At the rev-vdW-DF2 level, V2Sn3S6Se4 [P3m1] (+2% uniaxial strain along [11-20]) shows a volume per atom of 22.2 Å³ per atom.
According to EAM (force field), Fe<sub>2</sub>Co<sub>3</sub>PtNi<sub>2</sub> [Pmm2] has a volume per atom of 11.4 Å³ per atom.
According to GAM, NiAgAl<sub>2</sub> [Fm-3m] has a volume per atom of 14.3 Å³ per atom.
At the MACE-MPA-0 (machine-learned potential) level, WPd<sub>3</sub> [P4/mmm] shows a volume per atom of 15.5 Å³ per atom.